Simulation summary

* melt-quenched amorphous Si26.4Ta4.6Ti1.6O67.4: r2SCAN (remark: a learned potential made the glass) energy of formation -2.912 eV atom⁻¹
* melt-quenched amorphous Si17.7Ta13.4O68.9: r2SCAN (remark: a learned potential made the glass) energy of formation -2.926 eV atom⁻¹
* melt-quenched amorphous GeAsSe (atomic ratio Ge:As:Se = 6:19:75): r²SCAN+D3 (remark: a learned potential made the glass) energy of formation -0.022 eV atom⁻¹
* amorphous La60Si35Y5 oxide: r2SCAN (remark: a learned potential made the glass) energy of formation -3.473 eV atom⁻¹
* amorphous Si50Y41Al9 oxide: r2SCAN (remark: a learned potential made the glass) energy of formation -3.295 eV atom⁻¹
* melt-quenched amorphous GeSiTe (atomic ratio Ge:Si:Te = 21:16:63): r²SCAN+D3 (remark: a learned potential made the glass) energy of formation 0.045 eV atom⁻¹
* melt-quenched amorphous GaAsSeS (atomic ratio Ga:As:Se:S = 12:7:64.8:16.2): r²SCAN+D3 (remark: a learned potential made the glass) energy of formation -0.121 eV atom⁻¹
* melt-quenched amorphous Si17.2La9.9Y9.5O63.4: r2SCAN (remark: a learned potential made the glass) energy of formation -3.401 eV atom⁻¹
* melt-quenched amorphous Si26.1Al11.7O47.3N14.9: r2SCAN (remark: a learned potential made the glass) energy of formation -2.440 eV atom⁻¹
* melt-quenched amorphous Si30.1Al8.5O38.7N22.7: r2SCAN (remark: a learned potential made the glass) energy of formation -2.163 eV atom⁻¹
* amorphous Si65La29Al6 oxide: r2SCAN (remark: a learned potential made the glass) energy of formation -3.174 eV atom⁻¹
* melt-quenched amorphous Si20.6Y16.8O55.1N7.5: r2SCAN (remark: a learned potential made the glass) energy of formation -3.074 eV atom⁻¹
* melt-quenched amorphous Mg20.1Al11.3Si6.3Ti4.2O58.1: r2SCAN (remark: a learned potential made the glass) energy of formation -2.994 eV atom⁻¹
* melt-quenched amorphous Si15.5Al14Y7.4O63.1: r2SCAN (remark: a learned potential made the glass) energy of formation -3.164 eV atom⁻¹
* melt-quenched amorphous Si24.3Al10.7Sr1.8O56.9N6.3: r2SCAN (remark: a learned potential made the glass) energy of formation -2.769 eV atom⁻¹
* melt-quenched amorphous Si27La9.8Sr2.4O40.1N20.7: r2SCAN (remark: a learned potential made the glass) energy of formation -2.480 eV atom⁻¹
* melt-quenched amorphous Si19.7Y12.6Ta3.6O57.7N6.4: r2SCAN (remark: a learned potential made the glass) energy of formation -3.027 eV atom⁻¹
* amorphous Al72Sr16Si12 oxide: r2SCAN (remark: a learned potential made the glass) energy of formation -3.151 eV atom⁻¹
* melt-quenched amorphous GeS (atomic ratio Ge:S = 21:79): r²SCAN+D3 (remark: a learned potential made the glass) energy of formation -0.144 eV atom⁻¹
* melt-quenched amorphous Si22Ta4.4Y4.1Al3.4O66.2: r2SCAN (remark: a learned potential made the glass) energy of formation -3.026 eV atom⁻¹
* melt-quenched amorphous GeSiSe (atomic ratio Ge:Si:Se = 26:7:67): r²SCAN+D3 (remark: a learned potential made the glass) energy of formation -0.226 eV atom⁻¹
* amorphous Si18Ge5Se67S10: r²SCAN+D3 (remark: a learned potential made the glass) energy of formation -0.254 eV atom⁻¹
* melt-quenched amorphous Al23.3Y13.8Si2.4O60.5: r2SCAN (remark: a learned potential made the glass) energy of formation -3.359 eV atom⁻¹
* melt-quenched amorphous Si10.7Al10Y9.3Ta5.7O64.4: r2SCAN (remark: a learned potential made the glass) energy of formation -3.206 eV atom⁻¹